heavily doped InGaZnO4 (R3m) in which 1.4×10²¹ iodine atoms per cm³ replace 2.78% of the oxygen atoms (separate Ga and Zn layers, neutral dopants (periodic supercell), site neighbored by 1 Ga and 3 Zn, pristine r2SCAN lattice, spin-orbit coupling excluded) was studied in TASK on r²SCAN geometries (remark: not checked against measurements), where its number of free electrons per dopant equals 1.

zinc blende ZnO with Zr on 4.17% of the cation sites and compensating vacancies on 4.17% of the cation sites (stress-free, one quasi-random Zn44Zr2O48 cell) was studied in r²SCAN+rVV10, where its effective coordination number of Zr equals 4.3, its mean bond length of Zr equals 2.026 Å, its effective coordination number of Zn equals 4.0, its mean bond length of Zn equals 1.963 Å, its effective coordination number of O equals 3.8 and its mean bond length of O equals 1.966 Å.

Within HSE06, C on O's site next to Mg on Hf's site in HfZrO4 in Pc (polar orthorhombic phase, Hf and Zr in alternate (001) planes, charge -1, spin 1/2, on the O site with 2 Hf and 1 Zr at a mean 2.11 Å, about C1 symmetry, nucleus: Zr with 7 O at 2.02 to 2.28 Å and 1 C at 2.54 Å, 2.54 Å from the atom with the most spin) (remark: the isotropic part is numerically unsure by about 3 MHz; the isotropic part lacks core polarization) is found to have an isotropic ⁹¹Zr hyperfine coupling a of 8.26 MHz.

the water-only wet etch step on an oxidized Hf nitride surface (cluster HfF3-NHHf(OH)3, Hf-N bond hydrolyzed) (hydrolysis in pure water, 3 additional explicit water molecules) was studied in ωB97M-V/SMD//B3LYP-D4 (remark: this method missed its lab check; the metal has fewer neighbors than in many solids, so may react far more easily than its film; the metal may hold too few waters; ωB97M-V's barriers on metals are below measured ones; forms with a further bridge, which can be much lower, were left out), where its gas-phase electronic part of the Gibbs energy barrier at 25 °C equals 71.6 kJ/mol, its continuum solvation part of the Gibbs energy barrier at 25 °C equals 0.7 kJ/mol, its zero-point part of the Gibbs energy barrier at 25 °C equals -7.8 kJ/mol, its thermal enthalpy part of the Gibbs energy barrier at 25 °C equals 2.6 kJ/mol and its entropic (-TΔS) part of the Gibbs energy barrier at 25 °C equals -6.9 kJ/mol.

wurtzite ZnS with Mg on 8.33% of the cation sites (stress-free, one quasi-random Zn44Mg4S48 cell, lowest unconstrained path found for polarization reversal in 48 formula units) was studied in r²SCAN+rVV10, where its volume per cation site (at the transition state) equals 40.18 Å³, its c/a ratio (at the transition state) equals 1.640 and its theoretical band gap (at the transition state) equals 2.84 eV.

Within HSE06 on r²SCAN geometries, an In atom (bonded to 6 O; 3.85 Å from the defect) at interstitial H (charge -1; as a hydroxyl; nearest metals Zn at 2.4 Å, Zn at 2.4 Å, Zn at 2.6 Å, Zn at 2.8 Å and In at 2.9 Å) in amorphous In-Zn oxide (In:Zn = 1:5) (remark: such values missed their lab check, which had only other elements; a learned potential made the glass; it may ionize in a larger cell; metals trap two of the electrons, and in HSE06 such forms are almost never as stable as charge +1) is found to have a quadrupole coupling C_Q of ¹¹⁵In of 144 MHz.

Within r²SCAN-D4//ωB97X-D3(BJ), the gas-phase formation of In(OH)3 and CH4 from In(CH3)(OH)2 and H2O by protonolysis is found to have a reaction enthalpy at 298 K of -35.5 kJ/mol.

a Ga vacancy near the interface of HfO2 on GaAs(110) (3.3 Å into the GaAs from interface 2, the lower (110) face of GaAs against HfO2, at a site bonded to 4 As) was studied in HSE06 (remark: one site in one model; the defect moves or rebonds away from this site; includes a wider rearrangement of the stack; not converged with the cell's size; this method missed its lab check), where its effective correlation energy U (charge +2) equals -0.63 eV and its effective correlation energy U (charge +1) equals 1.04 eV.

subsurface interstitial O in the ferromagnetic Co(0001) slab (O coverage 4.2 atoms/nm² (2 per cell), most weakly bound atom at its most stable site 2.15–4.3 Å below the surface, the rest staying adsorbed) was studied in r²SCAN+rVV10 on rescaled rev-vdW-DF2 geometries (remark: the same calculation in rev-vdW-DF2 missed its lab check on pure metals), where its energy relative to O on the surface equals 2.43 eV.

Within harmonic transition-state theory on RPBE//rev-vdW-DF2, N2H4(ad) → 2 NH2(ad) on Rh(211) (NH precoverage: 9.4 nm⁻²) (lateral cell area: 1.07 nm²) (remark: the barrier may be too high, as the path starts above the reactants' lowest state; the layer rearranges into a higher form than its reference, and a lower one may exist; any barrier to entering the layer is left out) is found to have a log10 of the reaction probability per collision from the gas (300 °C, if the layer doesn't block it) of -13.3.

Mo((CH3)3CN)2Cl2* → Mo((CH3)3CN)2Cl* + Cl* over Mo(110) at 14.3 preadsorbed Al per nm² (lateral cell area: 1.75 nm²) was studied in harmonic transition-state theory on rev-vdW-DF2 (remark: this method missed its lab check on clean surfaces' barriers; an adsorbed state may be short-lived; it may split as it lands; may be too fast, as any rise to the separated fragments isn't counted), where its log10 of the forward rate constant in s⁻¹ (200 °C) equals 12.4, its log10 of the forward rate constant in s⁻¹ (300 °C) equals 12.5 and its log10 of the forward rate constant in s⁻¹ (400 °C) equals 12.6.

The etch step CHF3(g) → CHF2 (on 1 O and 1 Ti) + F (on 1 Ti) (CHF3 breaking its C-F bond) on bare tetragonal SrTiO3(001), TiO2-ended (1.21 nm² cell) was studied in RPBE//r²SCAN+rVV10 (remark: not checked against measurements), where its activation barrier (from the adsorbed state) equals 1.51 eV, its transition-state energy (relative to the separated reactants) equals 1.61 eV, its reverse barrier equals 3.02 eV and its overall barrier (largest rise from any state to a later one) equals 1.61 eV.